DFT results

Y₂Mo₄O₁₅ (P2₁/c, no. 14), magnesium dopant on an yttrium site by r²SCAN with HSE06 band edges => zero phonon line (electron capture at charge 0) 3.41 eV, relaxation energy (electron capture at charge 0) 1.32 eV, mean phonon energy (electron capture at charge 0) 70 meV, lower bound on the Huang Rhys factor (electron capture at charge 0) 19.0, classical barrier to nonradiative capture (electron capture at charge 0) 0.82 eV, emission peak if radiative (electron capture at charge 0) 2.09 eV